r2SCAN gives PbHgS$_2$ (#156) a mean atomic volume of 27 Å3/atom.
r2SCAN predicts that BaIrO$_3$ (barium iridate) (#186) has a R(589 nm) of 12.42 %, a refractive index at 589 nm of 2.087, an extinction coefficient k at 589 nm of 0.047 and a refractive index at 193 nm of 1.844.
PET-OMat-S (machine-learned potential) gives CaMgS$_2$ (#63) a mean atomic volume of 23 Å3/atom.
N12 predicts that PdAuSnSb (#156) has a mean atomic volume of 21 Å3/atom.
r2SCAN predicts that LaVOSe2 (C2/m) has a minimum atomic pair distance r$_{min}$ of 1.979 Å.
r2SCAN predicts that Si substituting for As in Sc4AsSe3 (I4/mmm) (1 in 4) has a substitution energy of 1.3 eV.
PBEsol gives La$_2$NiGa$_6$(111) (#225) (20.4 Å film) a surface energy γ of 1.2 J/m^2.
N12 predicts that C substituting for Si in Si (Ia-3) (1 in 64) (remark: doubtful: the cells may differ in a second way, such as a distortion that only some of them made, so their differences needn't come from the stated change) has a substitution energy of 0.5 eV.
r2SCAN predicts that BaCd(110) (#221) (14.7 Å film) has a surface energy γ of 0.5 J/m^2.
PBEsol gives AgIn8 (I4/mmm) a mean atomic volume of 24 Å3/atom.
HSE06 predicts that HoRu2Si2(100) (I4/mmm) (4.1 Å film) (remark: doubtful: it includes the strain energy of another functional's geometry) has a surface energy γ of 2.4 J/m^2.
HISS+SOC predicts that Li$_2$Ba$_2$ZrS$_5$(010) (#12) (8.0 Å film) has an ionization potential of 5.8 eV.